Compound & Symmetry & Theory & Remark & Heat of formation [eV atom⁻¹] \\
\hline
KAuCl2 & P63/mmc & rSCAN & doubtful: it includes the strain energy of another functional's geometry & -1.22 \\
tetragonal ZrWAg & P4/nmm, No. 129 & r2SCAN meta-GGA & - & 0.00 \\